DFT results

Q: What does r2SCAN give for a neutral As interstitial in In6PAs3Sb2 (P3m1) (36-atom cell)?
A: The electronic DOS in a window of about ±0.4 eV centered on the Fermi energy is 0.350 states/eV per atom.

Q: What does PBEsol give for monoclinic ordered Zr0.25Ti0.75Si (Pm)?
A: The electronic DOS in a window of about ±0.4 eV centered on the Fermi energy is 0.412 states/eV per atom.

Q: What does PBEsol give for the point defect Ga_Si (site 2 of 2) in orthorhombic PtPdSi2 (Pmn21) (25% Ga)?
A: The electronic DOS in a window of about ±0.4 eV centered on the Fermi energy is 0.231 states/eV per atom.

Q: What does PBE give for TiTa2Ge2Si4 (C2)?
A: The electronic DOS in a window of about ±0.4 eV centered on the Fermi energy is 0.287 states/eV per atom.

Task: estimate the PBE result for WMoGe2Si2 (P1).
Answer: electronic DOS in a window of about ±0.4 eV centered on the Fermi energy 0.198 states/eV per atom

Task: estimate the LDA result for orthorhombic TaWMo2Si8 (Pmmm).
Answer: electronic DOS in a window of about ±0.4 eV centered on the Fermi energy 0.222 states/eV per atom

Q: What does PBEsol give for B20 PtAl?
A: The electronic DOS in a window of about ±0.4 eV centered on the Fermi energy is 0.239 states/eV per atom.

Task: estimate the LDA+SOC result for the point defect In_Sn in hexagonal SrLiSn (P63/mmc) (25% In).
Answer: electronic DOS in a window of about ±0.4 eV centered on the Fermi energy 0.303 states/eV per atom

Task: estimate the PBE+D3(BJ) result for the point defect Cl_Se in trigonal NbMoS3Se (P3m1) (1 in 4).
Answer: electronic DOS in a window of about ±0.4 eV centered on the Fermi energy 0.283 states/eV per atom

Task: estimate the LDA result for the point defect Li_Ni in cubic nickel monoxide (NiO) (Fm-3m) (12.5% Li) (remark: not the ground state).
Answer: electronic DOS in a window of about ±0.4 eV centered on the Fermi energy 0.827 states/eV per atom, spin polarization around the Fermi energy 2.69 % and cell spin magnetic moment 2.666 Bohr magnetons

Q: What does PBEsol give for CoNi2Fe (P4/mmm)?
A: The electronic DOS in a window of about ±0.4 eV centered on the Fermi energy is 0.803 states/eV per atom, the spin polarization around the Fermi energy is -53.90 %, the maximum site-projected spin moment is 2.721 Bohr magnetons and the mixing energy relative to Ni3Fe and Co3Fe in the Pm-3m structure is -8.354 meV per atom.

Q: What does rSCAN give for Ga substituting for B in Ni2B (I4/mcm) (25% Ga)?
A: The electronic DOS in a window of about ±0.4 eV centered on the Fermi energy is 0.670 states/eV per atom.

Q: What does LDA give for VW2NbS8 (Pmm2)?
A: The electronic DOS in a window of about ±0.4 eV centered on the Fermi energy is 0.387 states/eV per atom and the maximum site-projected spin moment is 0.001 Bohr magnetons.

Q: What does PBE give for the point defect V_Hf[0] in trigonal HfNbAlC (P-3m1) (32-atom cell)?
A: The electronic DOS in a window of about ±0.4 eV centered on the Fermi energy is 0.494 states/eV per atom.

Q: What does revTPSS give for monoclinic CSi3 (C2/m)?
A: The electronic DOS in a window of about ±0.4 eV centered on the Fermi energy is 0.144 states/eV per atom.

Task: estimate the PBEsol result for rhombohedral W2Si3C5 (R3m).
Answer: electronic DOS in a window of about ±0.4 eV centered on the Fermi energy 0.280 states/eV per atom

Task: estimate the r2SCAN result for O substituting for N in TaN (P63/mmc) (1 in 18).
Answer: electronic DOS in a window of about ±0.4 eV centered on the Fermi energy 0.083 states/eV per atom

Task: estimate the LDA result for the point defect Al_Si in cubic Si4Ge3C (P-43m) (1 in 16) (remark: doubtful).
Answer: electronic DOS in a window of about ±0.4 eV centered on the Fermi energy 0.161 states/eV per atom

Q: What does PBE give for monoclinic Sn2SiGe3 (Cm)?
A: The electronic DOS in a window of about ±0.4 eV centered on the Fermi energy is 0.070 states/eV per atom and the mixing energy relative to SnSi2 and SnGe2 in the C2/m structure is 9.765 meV per atom.

Task: estimate the PBE+D3(BJ) result for the point defect As_S in tetragonal Cd3S2Se (I4/mmm) (25% As).
Answer: electronic DOS in a window of about ±0.4 eV centered on the Fermi energy 0.324 states/eV per atom

Task: estimate the PBEsol+D3(BJ) result for monoclinic Al4Ga2As3I3 (Cm).
Answer: electronic DOS in a window of about ±0.4 eV centered on the Fermi energy 0.248 states/eV per atom

Q: What does PBEsol give for a neutral Ni-on-Cu antisite in Ni2CuAl3 (Cmmm) (24-atom cell)?
A: The electronic DOS in a window of about ±0.4 eV centered on the Fermi energy is 0.332 states/eV per atom.

Task: estimate the LDA result for the point defect Ta_Nb in WC-type niobium mononitride (P-6m2) (12.5% Ta).
Answer: electronic DOS in a window of about ±0.4 eV centered on the Fermi energy 0.125 states/eV per atom

Task: estimate the PBEsol result for Ru5Rh (Pmm2).
Answer: electronic DOS in a window of about ±0.4 eV centered on the Fermi energy 0.910 states/eV per atom

Task: estimate the PBE result for a neutral Ni-on-Si antisite in NiSi2 (Fm-3m) (24-atom cell).
Answer: electronic DOS in a window of about ±0.4 eV centered on the Fermi energy 0.332 states/eV per atom

Q: What does LDA give for the point defect Cu_Co in PdCoO2 delafossite (1 in 7)?
A: The electronic DOS in a window of about ±0.4 eV centered on the Fermi energy is 0.545 states/eV per atom, the cell spin magnetic moment is 0.002 Bohr magnetons and the maximum site-projected spin moment is 0.000 Bohr magnetons.

Q: What does r2SCAN give for orthorhombic distrontium copper trioxide (Sr2CuO3) (Immm)?
A: The electronic DOS in a window of about ±0.4 eV centered on the Fermi energy is 0.127 states/eV per atom.

Q: What does PBEsol give for trigonal In2GaTe2Se (P3m1)?
A: The electronic DOS in a window of about ±0.4 eV centered on the Fermi energy is 0.409 states/eV per atom.

Task: estimate the revPBE result for a nanosheet of MoTeSe.
Answer: electronic DOS in a window of about ±0.4 eV centered on the Fermi energy 0.267 states/eV per atom

Q: What does SCAN give for the point defect Ga_Pb in trigonal PbSi5 (P3m1) (1 in 4)?
A: The electronic DOS in a window of about ±0.4 eV centered on the Fermi energy is 0.087 states/eV per atom.

Task: estimate the r2SCAN result for the point defect Sn_In[0] (next to 10 In and 2 Sn) in rhombohedral In5Sn (R32) (under +2% of biaxial strain in the (0001) plane, 24-atom cell).
Answer: electronic DOS in a window of about ±0.4 eV centered on the Fermi energy 0.454 states/eV per atom

Task: estimate the SCAN result for hexagonal HfRhSi (P-62m).
Answer: electronic DOS in a window of about ±0.4 eV centered on the Fermi energy 0.483 states/eV per atom